Relaxed structures from a DFT study of interstitial Au at the 90° Shockley partial in Si (Fd-3m)

They can include metastable forms and reference structures, such as a clean host or a free molecule. Learned potentials proposed many of the starting structures, and made any amorphous part.

The defect in the dipole's cell (AuSi576, charge +1), relaxed in r2SCAN:
577
Lattice="18.8602 -18.9094 0.0129 21.0645 18.9094 -0.0214 0 0 15.3992" pbc="T T T"
Si 19.644 -16.148 0.021
Si 21.831 -15.348 0.021
Si 15.076 -12.982 0.017
Si 21.738 -12.992 0.014
Si 17.298 -12.194 0.018
Si 23.922 -12.166 0.012
Si 10.551 -9.857 0.019
Si 17.264 -9.83 0.014
Si 23.893 -9.827 0.007
Si 19.489 -9.049 0.012
Si 19.518 -6.689 0.011
Si 28.321 -5.964 0.015
Si 8.259 -5.882 0.012
Si 15.07 -5.892 0.005
Si 21.746 -5.902 0.007
Si 28.343 -3.628 0.011
Si 8.185 -3.509 0
Si 15.168 -3.527 0.004
Si 21.851 -3.543 0.007
Si 3.681 -2.757 0.021
Si 17.442 -2.754 0.004
Si 24.086 -2.756 -0.003
Si 17.739 -0.406 0.012
Si 1.086 0.399 0.032
Si 20.26 2.748 0.005
Si 34.015 2.743 0.019
Si 7.34 2.789 0.002
Si 13.745 2.894 0.016
Si 29.333 3.448 0.025
Si 22.509 3.545 0.004
Si 15.954 3.604 0.006
Si 36.233 3.564 0.007
Si 29.364 5.842 0.014
Si 16.016 5.939 0.008
Si 22.618 5.903 0.003
Si 18.226 6.71 0.002
Si 24.861 6.679 0.005
Si 31.612 6.652 0.002
Si 24.893 9.046 0.003
Si 18.248 9.056 0.005
Si 13.847 9.818 0.021
Si 20.456 9.846 -0.003
Si 27.128 9.829 0.015
Si 13.822 12.151 0.05
Si 20.424 12.201 -0.006
Si 27.103 12.205 0.003
Si 22.631 12.994 -0.004
Si 22.538 15.353 -0.007
Si 18.097 16.132 -0.01
Si 30.548 -2.921 0.112
Si 3.351 -0.398 0.084
Si 7.63 0.427 0.074
Si 13.349 0.612 0.262
Si 31.035 -0.664 0.44
Si 11.136 0.616 1.254
Si 33.215 -0.702 1.444
Si 11.719 -3.423 1.807
Si 10.579 2.867 1.76
Si 16.329 -16.132 1.945
Si 18.532 -15.339 1.946
Si 18.426 -12.982 1.94
Si 25.023 -12.962 1.923
Si 13.904 -12.241 1.94
Si 20.634 -12.195 1.938
Si 13.895 -9.851 1.931
Si 20.597 -9.84 1.933
Si 27.183 -9.826 1.905
Si 16.136 -9.055 1.94
Si 29.402 -9.107 1.923
Si 9.431 -9.039 1.946
Si 22.805 -9.044 1.934
Si 29.39 -6.789 1.928
Si 16.167 -6.68 1.941
Si 22.83 -6.694 1.931
Si 9.435 -6.634 1.932
Si 18.414 -5.904 1.937
Si 25.046 -5.918 1.923
Si 11.687 -5.821 1.87
Si 25.132 -3.565 1.925
Si 18.517 -3.541 1.939
Si 33.728 -2.927 1.901
Si 20.769 -2.751 1.928
Si 14.056 -2.7 1.908
Si 27.612 -0.453 1.905
Si 21.045 -0.399 1.91
Si 23.318 0.391 1.858
Si 37.718 0.417 1.904
Si 23.62 2.74 1.915
Si 4.076 2.76 1.936
Si 16.967 2.755 1.935
Si 32.748 3.402 1.944
Si 19.193 3.547 1.931
Si 25.914 3.494 1.909
Si 6.227 3.606 1.906
Si 12.713 3.729 1.921
Si 32.728 5.816 1.927
Si 19.297 5.902 1.928
Si 25.989 5.87 1.918
Si 12.735 6.036 1.929
Si 14.95 6.737 1.933
Si 21.521 6.698 1.926
Si 8.341 6.762 1.861
Si 28.268 9.029 1.938
Si 14.953 9.064 1.942
Si 21.556 9.057 1.926
Si 17.151 9.848 1.929
Si 23.78 9.846 1.925
Si 17.115 12.192 1.926
Si 23.756 12.211 1.924
Si 19.31 12.982 1.919
Si 25.979 13.009 1.927
Si 19.216 15.331 1.906
Si 21.398 16.143 1.916
Si 21.087 18.502 1.928
Si 31.581 -6.022 2.011
Si 4.834 -3.534 1.95
Si 27.353 -2.81 1.952
Si 7.057 -2.705 1.958
Si 14.529 -0.372 2.009
Si 4.479 0.414 2.004
Si 16.747 0.402 1.959
Si 30.393 2.664 2.003
Si 28.252 6.628 1.958
Si 31.544 -3.697 2.068
Si 6.792 -0.339 2.109
Si 29.843 0.344 2.198
Si 11.234 -0.341 3.462
Au 32.057 -0.051 3.469
Si 9.47 3.682 3.695
Si 26.086 -9.079 3.838
Si 12.776 -9.027 3.849
Si 26.083 -6.754 3.849
Si 12.792 -6.628 3.826
Si 24.072 -2.761 3.845
Si 10.658 -2.647 3.754
Si 36.634 -0.45 3.781
Si 24.286 -0.408 3.819
Si 26.501 0.385 3.764
Si 13.686 2.782 3.826
Si 22.523 3.541 3.841
Si 36.249 3.576 3.847
Si 22.629 5.905 3.845
Si 9.451 6.006 3.763
Si 24.875 6.684 3.841
Si 18.237 9.038 3.848
Si 24.911 9.06 3.844
Si 20.414 12.193 3.847
Si 27.147 12.253 3.847
Si 22.62 12.984 3.846
Si 22.519 15.341 3.841
Si 18.116 16.116 3.836
Si 19.649 -16.143 3.873
Si 21.835 -15.342 3.872
Si 15.079 -12.976 3.863
Si 21.734 -12.992 3.864
Si 17.303 -12.196 3.865
Si 23.926 -12.197 3.858
Si 10.547 -9.867 3.866
Si 23.887 -9.856 3.855
Si 17.269 -9.835 3.861
Si 19.493 -9.053 3.859
Si 19.521 -6.695 3.857
Si 28.299 -6.065 3.854
Si 15.054 -5.867 3.864
Si 21.745 -5.904 3.855
Si 8.322 -5.802 3.865
Si 28.307 -3.762 3.863
Si 34.806 -3.594 3.871
Si 15.126 -3.491 3.869
Si 21.845 -3.55 3.85
Si 8.31 -3.387 3.855
Si 3.654 -2.766 3.866
Si 17.42 -2.742 3.865
Si 3.334 -0.406 3.874
Si 17.722 -0.393 3.919
Si 1.101 0.407 3.851
Si 13.431 0.425 3.9
Si 19.993 0.398 3.868
Si 34.402 0.445 3.876
Si 20.272 2.749 3.852
Si 26.984 2.707 3.871
Si 34.025 2.78 3.863
Si 7.296 2.892 3.857
Si 15.902 3.553 3.855
Si 29.36 5.813 3.911
Si 15.993 5.904 3.856
Si 31.609 6.637 3.86
Si 18.208 6.688 3.851
Si 11.643 6.77 3.851
Si 11.638 9.09 3.856
Si 13.856 9.815 3.873
Si 20.445 9.837 3.85
Si 27.15 9.86 3.854
Si 13.838 12.14 3.902
Si 16.013 12.966 3.856
Si 30.446 -2.926 4.032
Si 29.327 3.405 3.969
Si 7.704 0.602 4.125
Si 29.873 -0.693 4.602
Si 9.908 0.607 5.124
Si 27.629 -0.6 5.531
Si 10.446 2.85 5.628
Si 11.709 -3.432 5.739
Si 37.7 0.405 5.722
Si 8.358 6.746 5.714
Si 16.31 -16.143 5.797
Si 18.518 -15.35 5.8
Si 18.417 -12.991 5.794
Si 25.024 -12.945 5.796
Si 13.941 -12.199 5.79
Si 20.626 -12.204 5.791
Si 13.914 -9.824 5.774
Si 20.588 -9.849 5.787
Si 27.195 -9.83 5.759
Si 22.797 -9.059 5.78
Si 29.402 -9.069 5.793
Si 9.428 -9.044 5.791
Si 16.151 -9.044 5.784
Si 16.179 -6.677 5.779
Si 22.815 -6.712 5.781
Si 29.401 -6.746 5.802
Si 9.433 -6.643 5.787
Si 31.609 -6.008 5.843
Si 18.424 -5.904 5.781
Si 25.027 -5.945 5.774
Si 11.68 -5.829 5.764
Si 4.818 -3.552 5.781
Si 25.083 -3.607 5.776
Si 18.529 -3.546 5.778
Si 27.299 -2.9 5.768
Si 20.779 -2.75 5.777
Si 33.717 -2.786 5.793
Si 7.027 -2.708 5.771
Si 14.017 -2.694 5.817
Si 21.058 -0.401 5.786
Si 33.47 -0.416 5.848
Si 4.32 0.409 5.823
Si 16.589 0.408 5.843
Si 23.295 0.406 5.766
Si 16.955 2.749 5.782
Si 4.081 2.773 5.785
Si 23.597 2.755 5.777
Si 19.189 3.54 5.774
Si 25.87 3.531 5.777
Si 32.855 3.518 5.814
Si 6.238 3.63 5.801
Si 12.659 3.582 5.753
Si 12.704 5.926 5.76
Si 19.295 5.899 5.774
Si 25.972 5.896 5.777
Si 32.781 5.892 5.787
Si 14.916 6.693 5.781
Si 21.523 6.688 5.771
Si 28.229 6.662 5.804
Si 14.937 9.033 5.794
Si 21.556 9.048 5.772
Si 28.259 9.049 5.784
Si 17.143 9.818 5.772
Si 23.78 9.834 5.771
Si 17.117 12.162 5.767
Si 23.751 12.199 5.768
Si 19.306 12.981 5.772
Si 25.971 12.994 5.77
Si 19.218 15.337 5.775
Si 21.404 16.146 5.768
Si 21.107 18.509 5.75
Si 31.592 -3.684 5.903
Si 6.527 -0.374 5.884
Si 14.266 -0.333 5.946
Si 30.631 2.669 5.893
Si 31.218 0.36 6.242
Si 9.813 -0.373 7.31
Si 10.407 -2.68 7.597
Si 24.431 -0.411 7.637
Si 26.745 0.347 7.551
Si 9.465 3.673 7.587
Si 9.442 5.995 7.64
Si 19.648 -16.146 7.724
Si 21.835 -15.346 7.722
Si 15.076 -12.985 7.72
Si 21.741 -12.989 7.715
Si 17.298 -12.195 7.72
Si 23.926 -12.161 7.712
Si 10.548 -9.855 7.72
Si 17.263 -9.831 7.714
Si 23.899 -9.82 7.708
Si 12.785 -9.046 7.701
Si 19.489 -9.049 7.712
Si 26.107 -9.041 7.684
Si 12.813 -6.662 7.676
Si 19.517 -6.689 7.711
Si 26.126 -6.701 7.698
Si 8.258 -5.881 7.71
Si 15.069 -5.893 7.706
Si 21.745 -5.902 7.707
Si 28.339 -5.936 7.719
Si 28.384 -3.59 7.73
Si 34.814 -3.64 7.69
Si 8.184 -3.508 7.699
Si 15.167 -3.527 7.704
Si 21.847 -3.543 7.706
Si 3.68 -2.757 7.72
Si 17.44 -2.754 7.703
Si 24.081 -2.754 7.699
Si 17.738 -0.405 7.711
Si 36.738 -0.412 7.685
Si 1.088 0.4 7.735
Si 19.976 0.4 7.693
Si 34.542 0.4 7.724
Si 20.259 2.749 7.703
Si 27.018 2.704 7.666
Si 34.022 2.729 7.743
Si 7.34 2.79 7.702
Si 13.745 2.894 7.715
Si 29.327 3.439 7.743
Si 22.508 3.545 7.703
Si 15.955 3.604 7.704
Si 36.235 3.561 7.715
Si 29.361 5.836 7.719
Si 16.017 5.938 7.705
Si 22.617 5.903 7.701
Si 11.647 6.735 7.681
Si 18.226 6.711 7.7
Si 24.861 6.679 7.705
Si 31.606 6.654 7.707
Si 24.892 9.046 7.702
Si 11.644 9.057 7.688
Si 18.248 9.058 7.701
Si 13.851 9.815 7.722
Si 20.456 9.846 7.697
Si 27.127 9.829 7.711
Si 20.423 12.201 7.697
Si 27.103 12.205 7.7
Si 16.022 12.934 7.689
Si 22.631 12.994 7.695
Si 22.537 15.352 7.694
Si 18.107 16.132 7.697
Si 3.352 -0.398 7.782
Si 7.629 0.427 7.773
Si 13.831 12.146 7.755
Si 30.6 -2.866 7.859
Si 13.35 0.612 7.962
Si 31.138 -0.634 8.409
Si 11.136 0.615 8.954
Si 33.33 -0.618 9.422
Si 11.719 -3.421 9.506
Si 10.58 2.866 9.459
Si 16.333 -16.141 9.649
Si 18.532 -15.339 9.649
Si 18.427 -12.983 9.641
Si 25.025 -12.961 9.623
Si 13.898 -12.248 9.642
Si 20.634 -12.195 9.638
Si 13.893 -9.856 9.632
Si 20.598 -9.84 9.633
Si 27.186 -9.824 9.604
Si 16.133 -9.058 9.641
Si 29.404 -9.102 9.622
Si 9.429 -9.034 9.645
Si 22.806 -9.042 9.633
Si 29.398 -6.783 9.628
Si 16.165 -6.682 9.641
Si 22.831 -6.693 9.63
Si 9.434 -6.631 9.631
Si 18.412 -5.905 9.637
Si 25.046 -5.912 9.622
Si 11.686 -5.819 9.57
Si 25.133 -3.561 9.624
Si 4.833 -3.535 9.649
Si 18.515 -3.542 9.638
Si 33.751 -2.908 9.633
Si 20.765 -2.75 9.628
Si 14.057 -2.699 9.608
Si 21.041 -0.399 9.612
Si 27.591 -0.431 9.577
Si 23.31 0.393 9.566
Si 37.731 0.409 9.626
Si 23.617 2.742 9.616
Si 4.078 2.76 9.637
Si 16.968 2.756 9.635
Si 32.729 3.4 9.646
Si 19.194 3.547 9.631
Si 25.909 3.495 9.616
Si 6.229 3.607 9.606
Si 12.713 3.728 9.62
Si 32.72 5.813 9.628
Si 19.298 5.902 9.626
Si 25.986 5.872 9.62
Si 12.736 6.034 9.628
Si 14.952 6.733 9.632
Si 21.522 6.697 9.627
Si 8.343 6.764 9.56
Si 28.266 9.035 9.636
Si 14.957 9.058 9.641
Si 21.556 9.056 9.626
Si 17.154 9.844 9.628
Si 23.78 9.845 9.625
Si 17.12 12.187 9.627
Si 23.755 12.21 9.624
Si 19.312 12.985 9.623
Si 25.978 13.009 9.625
Si 19.215 15.336 9.62
Si 21.4 16.142 9.619
Si 21.095 18.502 9.633
Si 31.594 -6.029 9.715
Si 27.349 -2.789 9.651
Si 7.056 -2.706 9.657
Si 14.531 -0.372 9.709
Si 4.479 0.414 9.704
Si 16.749 0.402 9.66
Si 30.38 2.652 9.724
Si 28.247 6.636 9.656
Si 31.58 -3.708 9.783
Si 6.792 -0.34 9.808
Si 29.777 0.349 10.001
Si 11.234 -0.341 11.162
Si 34.276 0.348 11.396
Si 9.47 3.68 11.394
Si 26.087 -9.075 11.536
Si 12.776 -9.025 11.548
Si 26.088 -6.748 11.546
Si 12.792 -6.626 11.525
Si 28.302 -6.049 11.547
Si 21.842 -3.55 11.548
Si 24.066 -2.76 11.542
Si 10.658 -2.647 11.454
Si 24.291 -0.406 11.523
Si 36.579 -0.417 11.487
Si 26.508 0.37 11.477
Si 33.992 2.713 11.536
Si 13.686 2.782 11.526
Si 22.523 3.54 11.544
Si 36.215 3.54 11.54
Si 22.629 5.904 11.546
Si 9.45 6.004 11.462
Si 24.875 6.684 11.544
Si 11.643 6.768 11.549
Si 18.239 9.035 11.548
Si 24.91 9.061 11.545
Si 20.415 12.193 11.549
Si 27.146 12.255 11.546
Si 22.621 12.984 11.547
Si 22.52 15.34 11.544
Si 18.109 16.144 11.541
Si 19.651 -16.144 11.574
Si 21.836 -15.341 11.573
Si 15.068 -13.004 11.561
Si 21.735 -12.991 11.563
Si 17.291 -12.209 11.563
Si 23.927 -12.196 11.557
Si 10.547 -9.861 11.565
Si 23.888 -9.853 11.554
Si 17.263 -9.844 11.56
Si 19.488 -9.059 11.558
Si 19.519 -6.699 11.555
Si 15.054 -5.866 11.564
Si 21.742 -5.905 11.553
Si 8.321 -5.801 11.565
Si 28.323 -3.743 11.553
Si 34.819 -3.617 11.583
Si 15.127 -3.49 11.569
Si 8.31 -3.386 11.555
Si 3.656 -2.767 11.566
Si 17.421 -2.741 11.566
Si 3.337 -0.407 11.576
Si 17.724 -0.392 11.622
Si 1.107 0.406 11.556
Si 13.431 0.425 11.6
Si 19.997 0.398 11.574
Si 20.272 2.749 11.554
Si 26.982 2.7 11.573
Si 7.296 2.891 11.557
Si 15.903 3.552 11.556
Si 29.354 5.833 11.609
Si 15.994 5.903 11.557
Si 31.605 6.647 11.557
Si 18.209 6.686 11.55
Si 11.638 9.086 11.554
Si 13.858 9.803 11.572
Si 20.446 9.837 11.551
Si 27.149 9.863 11.553
Si 13.845 12.122 11.601
Si 16.02 12.949 11.561
Si 30.459 -2.885 11.704
Si 29.315 3.437 11.664
Si 7.704 0.601 11.824
Si 29.887 -0.634 12.168
Si 9.907 0.606 12.824
Si 27.697 -0.624 13.216
Si 10.446 2.849 13.327
Si 11.709 -3.431 13.439
Si 33.422 -0.421 13.411
Si 37.695 0.398 13.412
Si 8.357 6.743 13.412
Si 16.303 -16.15 13.49
Si 18.511 -15.353 13.495
Si 18.414 -12.994 13.491
Si 25.023 -12.947 13.495
Si 13.943 -12.198 13.484
Si 20.623 -12.207 13.489
Si 20.586 -9.852 13.486
Si 13.916 -9.823 13.471
Si 27.192 -9.835 13.456
Si 22.793 -9.062 13.478
Si 29.398 -9.074 13.489
Si 9.429 -9.042 13.491
Si 16.152 -9.043 13.482
Si 29.393 -6.754 13.493
Si 16.18 -6.677 13.478
Si 22.811 -6.716 13.478
Si 9.433 -6.642 13.487
Si 31.601 -6.021 13.528
Si 18.425 -5.903 13.48
Si 25.021 -5.949 13.47
Si 11.68 -5.828 13.464
Si 4.819 -3.552 13.482
Si 25.076 -3.614 13.469
Si 18.531 -3.545 13.478
Si 27.283 -2.905 13.452
Si 20.781 -2.75 13.477
Si 33.695 -2.793 13.478
Si 7.028 -2.709 13.472
Si 14.017 -2.693 13.518
Si 21.068 -0.401 13.492
Si 4.321 0.408 13.525
Si 16.589 0.408 13.544
Si 23.309 0.403 13.475
Si 16.955 2.749 13.483
Si 4.081 2.772 13.484
Si 23.601 2.753 13.48
Si 19.189 3.54 13.475
Si 25.875 3.526 13.48
Si 32.855 3.524 13.485
Si 6.238 3.628 13.501
Si 12.659 3.581 13.453
Si 12.703 5.925 13.46
Si 19.295 5.899 13.476
Si 25.973 5.894 13.479
Si 32.785 5.895 13.475
Si 14.916 6.69 13.483
Si 21.523 6.688 13.472
Si 28.226 6.673 13.504
Si 14.937 9.029 13.496
Si 21.556 9.047 13.472
Si 28.257 9.056 13.485
Si 17.145 9.809 13.473
Si 23.781 9.834 13.472
Si 17.123 12.148 13.468
Si 23.752 12.199 13.469
Si 19.305 12.986 13.471
Si 25.972 12.993 13.471
Si 19.216 15.344 13.468
Si 21.403 16.146 13.469
Si 21.101 18.509 13.45
Si 31.576 -3.702 13.569
Si 6.528 -0.375 13.585
Si 14.266 -0.333 13.646
Si 30.63 2.699 13.563
Si 31.223 0.388 13.746
Si 9.814 -0.373 15.01
Si 26.8 0.326 15.241
Si 10.408 -2.68 15.297
Si 24.464 -0.415 15.343
Si 34.518 0.421 15.297
Si 9.465 3.673 15.287
Si 9.441 5.995 15.339
Si 26.099 -9.053 15.382
Si 12.786 -9.046 15.398
Si 12.814 -6.661 15.375
Si 26.111 -6.717 15.394
Si 34.807 -3.651 15.364
Si 36.715 -0.411 15.369
Si 19.977 0.399 15.392
Si 27.03 2.692 15.365
Si 11.646 6.735 15.38
Si 11.641 9.056 15.386
Si 16.019 12.925 15.381
